Computed values

SCAN run on monoclinic Ti5VPb2O (Cm) (remark: doubtful: it includes the strain energy of another functional's geometry) finished: energy of mixing from Ti6Pb2O and V6Pb2O in the P-3m1 structure = -5.688 meV/atom
r2SCAN-L run on Ti3V3Pb2O (P1) (remark: doubtful: it includes the strain energy of another functional's geometry) finished: energy of mixing from Ti6Pb2O and V6Pb2O in the P-3m1 structure = -19.85 meV/atom